HgS₂Zn in Pmc2₁
functional: DFT-HSE06
calculated minimum direct band gap: 1.642 eV

Mg2GeSe4 in Fd-3m, at 1.5 GPa
functional: HSE12
volume: 22 A^3/atom

Al₅As₅InSb in Cm
functional: DFT-r2SCAN
remark: doubtful
electron effective mass m*: 0.20 m0

NbNiPt₂ in Pmmn
functional: BLYP
remark: doubtful: it includes the strain energy of another functional's geometry
ΔE_f: -0.6 eV/atom